Computed values

| compound | functional | remark | result |
|---|---|---|---|
| melt-quenched amorphous (TiO$_{2}$)$_{0.85}$(SiO$_{2}$)$_{0.1}$(TeO$_{2}$)$_{0.05}$ | r²SCAN with HSE06's shift | a learned potential made the glass | calculated Tauc gap 4.06 eV; refractive index at 633 nm 2.309 |
| melt-quenched amorphous B$_{35}$N$_{35}$H$_{30}$ (at.%, 2.895 g/cc) | r²SCAN with HSE06's shift | a learned potential made the glass; this method failed a lab check: refractive index | refractive index at 633 nm 2.150 |
| amorphous Zn65W20Ga15 oxide | r²SCAN | a learned potential made the glass | static dielectric constant 11.6 |
| melt-quenched amorphous 50ZnO·30GeO$_{2}$·20WO$_{3}$ | r²SCAN+rVV10 | a learned potential made the glass | density 5.500 g/cm³; Young's modulus 70.6 GPa; mean coordination of the cations 4.53; mean bond length 1.888 Å; formation energy -1.84 eV/atom |
| melt-quenched amorphous Al$_{0.5}$Si$_{0.5}$O$_{0.751}$N$_{0.666}$ | r²SCAN | a learned potential made the glass | static dielectric constant 8.51 |
| melt-quenched amorphous Si$_{11.5}$As$_{24}$Se$_{64.5}$ | r²SCAN+D3 | a learned potential made the glass | formation energy -0.157 eV/atom |
| melt-quenched amorphous Si$_{0.83}$Y$_{0.17}$O$_{0.539}$N$_{0.917}$ | r²SCAN+rVV10 | a learned potential made the glass | density 3.320 g/cm³; Young's modulus 169 GPa; mean coordination of the cations 4.41; mean bond length 1.882 Å; formation energy -1.88 eV/atom |
| melt-quenched amorphous Ge$_{21}$Sb$_{13}$Te$_{26}$S$_{40}$ | r²SCAN with HSE06's shift | a learned potential made the glass; this method failed a lab check: Tauc gap, between like materials | calculated Tauc gap 1.10 eV |
| melt-quenched amorphous Ge$_{10}$Sb$_{25}$Se$_{55}$S$_{10}$ | r²SCAN | a learned potential made the glass | static dielectric constant 18.4 |
| melt-quenched amorphous Si$_{0.56}$Al$_{0.29}$Y$_{0.15}$O$_{1.339}$N$_{0.294}$ | r²SCAN+rVV10 | a learned potential made the glass | density 3.200 g/cm³; Young's modulus 116 GPa; mean coordination of the cations 4.48; mean bond length 1.855 Å; formation energy -2.78 eV/atom |
| melt-quenched amorphous Sb$_{40}$Te$_{9}$Se$_{10}$S$_{41}$ | r²SCAN with HSE06's shift | a learned potential made the glass; this method failed a lab check: Tauc gap, between like materials | calculated Tauc gap 1.53 eV |
| melt-quenched amorphous 50TiO$_{2}$·19Nb$_{2}$O$_{5}$·31ZrO$_{2}$ | r²SCAN | a learned potential made the glass | static dielectric constant 24.0 |
| a-Zr$_{53}$Nb$_{14}$Al$_{8}$Si$_{25}$ | r²SCAN | a learned potential made the glass | density 5.972 g/cm³; mean coordination 11.9; mean bond length 3.039 Å; formation energy -0.424 eV/atom |
| amorphous Ge15Te51S34 | r²SCAN+rVV10 | a learned potential made the glass | density 4.483 g/cm³; Young's modulus 18.5 GPa; mean coordination 2.40; mean bond length 2.507 Å; formation energy -0.0551 eV/atom |
| melt-quenched amorphous 72.6HfO$_{2}$·27.4Lu$_{2}$O$_{3}$ | r²SCAN with HSE06's shift | a learned potential made the glass | calculated Tauc gap 5.41 eV; refractive index at 633 nm 2.046 |
| a-Zr$_{80}$Si$_{20}$ (at.%) | r²SCAN | a learned potential made the glass | density 6.125 g/cm³; mean coordination 12.0; mean bond length 3.123 Å; formation energy -0.298 eV/atom |
| melt-quenched amorphous 64TiO$_{2}$·36PbO | r²SCAN | a learned potential made the glass | static dielectric constant 28.8 |
| melt-quenched amorphous Ge$_{22}$Sb$_{36}$Se$_{11}$S$_{31}$ | r²SCAN with HSE06's shift | a learned potential made the glass; this method failed a lab check: Tauc gap, between like materials | calculated Tauc gap 0.722 eV |
| melt-quenched amorphous Ge$_{10}$Sb$_{30}$Te$_{24}$Se$_{36}$ | r²SCAN+rVV10 | a learned potential made the glass | density 5.322 g/cm³; Young's modulus 20.0 GPa; mean coordination 2.63; mean bond length 2.682 Å; formation energy -0.109 eV/atom |
| amorphous La60Ti40 oxide | r²SCAN+rVV10 | a learned potential made the glass | density 5.498 g/cm³; Young's modulus 88.5 GPa; mean coordination of the cations 6.48; mean bond length 2.311 Å; formation energy -3.63 eV/atom |
| melt-quenched amorphous Ag$_{20}$Ge$_{19}$Si$_{11}$S$_{50}$ | r²SCAN+rVV10 | a learned potential made the glass | density 4.135 g/cm³; Young's modulus 36.1 GPa; mean coordination 3.64; mean bond length 2.446 Å; formation energy -0.301 eV/atom |
| melt-quenched amorphous Si$_{0.5}$Al$_{0.35}$Ca$_{0.15}$O$_{1.177}$N$_{0.332}$ | r²SCAN+rVV10 | a learned potential made the glass | density 2.815 g/cm³; Young's modulus 121 GPa; mean coordination of the cations 4.51; mean bond length 1.891 Å; formation energy -2.67 eV/atom |
| melt-quenched amorphous Ge$_{25}$As$_{9}$Se$_{66}$ | a learned potential | - | density 3.962 g/cm³; number density 30.98 atoms/nm³; mean coordination 2.602 |
| melt-quenched amorphous (ZnO)$_{0.817}$(In$_{2}$O$_{3}$)$_{0.183}$ | r²SCAN | a learned potential made the glass | static dielectric constant 12.9 |
| amorphous Si53Al34P13 oxide | r²SCAN with HSE06's shift | a learned potential made the glass | calculated Tauc gap 6.73 eV; refractive index at 633 nm 1.522 |
| melt-quenched amorphous 54.9ZrO$_{2}$·35.2TiO$_{2}$·9.9Bi$_{2}$O$_{3}$ | r²SCAN+rVV10 | a learned potential made the glass | density 5.806 g/cm³; Young's modulus 113 GPa; mean coordination of the cations 6.20; mean bond length 2.114 Å; formation energy -3.20 eV/atom |
| melt-quenched amorphous Ga$_{15}$Ge$_{29}$As$_{16}$S$_{40}$ | a learned potential | - | density 3.876 g/cm³; number density 41.44 atoms/nm³; mean coordination 3.165 |
| melt-quenched amorphous Ga$_{15}$S$_{85}$ | a learned potential | - | density 2.359 g/cm³; number density 37.68 atoms/nm³; mean coordination 2.367 |
| melt-quenched amorphous 43.9La$_{2}$O$_{3}$·56.1ZrO$_{2}$ | r²SCAN+rVV10 | a learned potential made the glass | density 6.047 g/cm³; Young's modulus 103 GPa; mean coordination of the cations 6.59; mean bond length 2.354 Å; formation energy -3.72 eV/atom |
| melt-quenched amorphous W$_{59}$B$_{26}$N$_{15}$ | r²SCAN | a learned potential made the glass | density 15.37 g/cm³; mean coordination 10.3; mean bond length 2.567 Å; formation energy 0.0443 eV/atom |
| melt-quenched amorphous Si$_{28}$Te$_{72}$ | r²SCAN with HSE06's shift | a learned potential made the glass; this method failed a lab check: Tauc gap, between like materials | calculated Tauc gap 1.26 eV |
| amorphous Si65B27Al8 oxide | r²SCAN+rVV10 | a learned potential made the glass | density 2.104 g/cm³; Young's modulus 50.8 GPa; mean coordination of the cations 3.73; mean bond length 1.573 Å; formation energy -2.86 eV/atom |